Computed values

We ran HSE06 on r2SCAN geometries on a Ga atom (bonded to 4 O; 2.30 Å from the defect) at an O vacancy (charge +2; the missing O was bonded to 2 In and 2 Ga; nearest metals Ga at 2.3 Å, In at 2.3 Å, Ga at 2.4 Å, In at 2.6 Å and Ga at 3.4 Å) in amorphous indium-gallium oxide (3:1 In:Ga) (remark: such values missed their lab check; a learned potential made the glass; includes a lasting rearrangement of the glass) and found that its C_Q (e²qQ/h) of ⁷¹Ga is 29.6 MHz. When Al(MeCp) adsorbed on Al-terminated D023-ZrAl3(110) is calculated with RPBE//rev-vdW-DF2 (remark: the same calculation in rev-vdW-DF2 missed its lab check), the Ead (negative = bound) is -1.17 eV and the ΔEf (vs. Al(s), CH₄(g), H₂(g)) is 6.73 eV. When a surface Si atom (bonded to 3 N, and to N of the adsorbate; 0.2 Å below the adsorbate-free surface's top heavy atom; Si-N 1.63 to 1.78 Å, Si-adsorbate N 1.86 Å) beside intact adsorbed SiH2(NHtBu)2 on clean (0001) surface of β-Si₃N₄ (surface concentration Γ = 0.67 nm⁻²) is calculated with r2SCAN ΔSCF on r2SCAN+rVV10 geometries (remark: its lab check passed, but had no case like this; the surface is metastable, as it has a lower form; partly dissociated, with a bond stretched by over 18%; at best metastable, as a reacted form is lower), the Si 2p3/2 binding energy (referenced to the vacuum level of the adsorbate-free surface, calibrated to one measured line) is 106.71 eV, the Si 2p3/2 BE shift from the substrate signal is -0.09 eV, the Si 2p3/2 core-level shift excluding final-state screening, relative to the same line of the substrate is -0.09 eV and the final-state relaxation term in BE(Si 2p3/2) − BE(substrate Si 2p3/2) is 0.00 eV. We ran r2SCAN+rVV10 on a surface O atom (bonded to 3 Hf; 4.7 Å below the adsorbate-free surface's top heavy atom; one of 2 alike) beside intact adsorbed MgCp2 on fluorinated monoclinic HfO₂(1̄11) surface (18.3 F/nm²) (surface concentration Γ = 0.76 nm⁻²) (remark: the surface is metastable, as it has a lower form; partly dissociated, with a bond stretched by over 18%; a bond of the surface opens) and found that its shortest O-Hf bond distance is 2.04 Å and its longest O–Hf bond is 2.09 Å. When a surface O atom (bonded to Si, and to Zr of the adsorbate; 0.2 Å below the adsorbate-free surface's top heavy atom; one of 3 alike) beside the adsorbed product of the step O-H* + (O)2Zr(NMe2)2* → (O)3Zr(NMe2)* + HNMe2 (earlier: Zr(NMe2)4 binds at O-H and loses NMe2 as HNMe2, then the grafted group loses NMe2 as HNMe2 to another O-H) on amorphous SiO2 with 4.1 OH per nm² (coverage 0.69 per nm²) is calculated with r2SCAN on r2SCAN+rVV10 geometries (remark: one small patch, and a learned potential made the glass; the surface is metastable, as it has a lower form; the product may have lower forms), the net Bader charge of the oxygen atom in the ground state is -1.50 e, the q_Bader(O) with the core hole (hole charge included) is -0.85 e and the initial-state ΔBE(O 1s) range across like atoms (max − min) is 0.22 eV. We ran PBEsol ΔSCF on r2SCAN geometries on a substitutional Ca impurity at the Al site next to a substitutional C impurity at the Al site in alpha-alumina in R3̄c, #167 (charge 0, atom: C with 3 O at 1.25 to 1.33 Å and 1 Ca at 2.99 Å, part of the defect) (remark: such values missed their lab check; less sure, as charge may have moved towards the hole) and found that its C 1s core-level binding energy shift relative to substitutional C on the Al site in charge state +1 is -0.50 eV. We ran LC-ωPBE-D3(BJ)/SMD//B3LYP-D4 on OH⁻-mediated Si–Ge bond scission in the SiGe model cluster SiF₃-Ge(GeH₃)₃ in water (microsolvated by 3 extra waters, 1 mol/L etchant, associative route) (remark: this method missed its lab check) and found that its Gibbs energy change from the separated reactants to the first intermediate (adduct) at 25 °C is -63.3 kJ mol⁻¹, its G(TS2) − G(separated reactants) for the Si–Ge bond-breaking step at 25 °C is -16.6 kJ mol⁻¹, its second-intermediate free energy referenced to the free reactants (bond broken, entering group bonded to the centre, 25 °C) is -19.0 kJ mol⁻¹, its ΔG(TS3, Si–O formation) vs. separated reactants at 25 °C is -13.7 kJ mol⁻¹, its G(Int3) − G(separated reactants) at 25 °C (Int3: bond cleaved, new group on the centre) is -33.2 kJ mol⁻¹ and its free energy of the H-transfer transition state TS4 relative to the isolated reactants at 25 °C is -23.2 kJ mol⁻¹. When near-interface Zn_Hf in an a-HfO₂/a-InGaZn₄O₇ stack (d = 1.0 Å from interface 2 into a-HfO₂, local coordination 7 × O) is calculated with HISS (remark: one site in one model; includes a wider rearrangement of the stack; involves a charge at which the stack's own anions bond to each other; not converged with the cell's size; the same calculation in HSE06 missed its lab check), the (+2/0) charge transition level above the VBM of amorphous InGaZn₄O₇ is 2.06 eV. We ran r2SCAN on HSE06 geometries on Ru on Al's site in wurtzite AlN in P63mc (charge +2, spin 1/2, about Cs symmetry, nucleus: Al with 4 N at 1.87 to 1.96 Å, 3.2 Å from the atom with the most spin) (remark: the isotropic part lacks core polarization) and found that its ²⁷Al isotropic hyperfine coupling constant is 6.89 MHz and its ²⁷Al anisotropic hyperfine constant b (A∥ = a + 2b) is 2.52 MHz. We ran r2SCAN+rVV10 on the reaction Y-O + NH3 → Y-NH2 + H-O of one molecule with one Y-O bond in Y₂O₃ in the amorphous state (at one 2.33 Å bond picked for a low product, with the attacked Y bonded to 7 O, and the leaving O to 4 Y at angles of 103°, 132° and 139° to the bond, before the molecule comes) (remark: a learned potential made the glass) and found that its QTAIM charge of the attacked Y center is 2.25 e and its atoms-in-molecules (AIM) net charge of the leaving oxygen is -1.43 e. We ran PBE0-D3(BJ)//ωB97X-D3(BJ) on the reaction Fe(CO)₃(PF₃)(g) + e⁻ → Fe(CO)₃⁺(g) + PF₃⁻(g) + e⁻ (remark: not checked against measurements; a ground state's spin is unsure) and found that its thermochemical threshold at 0 K is 8.63 eV. We ran r2SCAN molecular dynamics on the recoil ejection of Mo from the surface of bare β-Mo2N(001) (Mo atom 0.43 Å below the topmost atom, with 2 Mo-N bonds to the surface, recoil along the outward surface normal, 1.44 nm² cell, 0 K) (remark: not checked against measurements) and found that its estimated final outward KE of ejected Mo following a recoil of 7.835 eV is 0.35 eV and its estimated final outward KE of ejected Mo following a recoil of 10.93 eV is 3.31 eV. We ran HISS on Se on a lattice site next to Ga on a lattice site in silicon-I (N↑ − N↓ equivalent to 0 μB at q = +1 and 1 μB at q = 0) (remark: such barriers missed their lab check, and real ones can be far lower) and found that its electron capture barrier from Marcus theory (initial charge state +1) is 0.12 eV. When the transition state of the gas-phase abstraction Ir(EtCp)(CO)2 + OH → Ir(cyclo[C(CH2CH2)CHCHCHCH])(CO)2 + H2O (doublet pathway) is calculated with ωB97X-D3(BJ), the C-H distance (breaking bond) is 1.23 Å, the Mayer bond order (MBO) of the C–H bond being broken is 0.66, the length of the developing oxygen–hydrogen bond is 1.29 Å and the BO_Mayer(O–H) of the forming bond is 0.41. We ran RPBE//rev-vdW-DF2 on the reaction Mo(CH2CHCHCH2)3* → Mo(CH2CHCHCH2)2(CH2CHCHCH)* + H* on Mo(110) precovered with 1.7 CH2CHCHCH2 per nm² (1.75 nm² cell) (remark: the clean surface was searched harder than the layer) and found that its coverage-induced shift of the transition-state energy from its clean-surface value, both relative to the gas phase is 3.34 eV. We ran ωB97M-V/SMD//B3LYP-D4 on the Si–O bond-breaking reaction between the F⁻ ion and Si(OH)₃-OH under aqueous conditions (microsolvated by 4 extra waters, 1 mol/L etchant, associative route) (remark: this method missed its lab check) and found that its electronic energy ΔE of the prereaction complex referenced to the free reactants is -62.1 kJ mol⁻¹, its electronic energy of transition state 1 (silicon–fluorine bond formation) referenced to the infinitely separated reactants is -34.9 kJ mol⁻¹, its electronic energy of the adduct intermediate relative to the separated reactants is -56.1 kJ mol⁻¹, its electronic energy of the second transition state (Si–O bond breaking with hydrogen transfer) with respect to the isolated reactants is 3.9 kJ mol⁻¹ and its ΔEel(separated reactants → product complex) is -46.6 kJ mol⁻¹.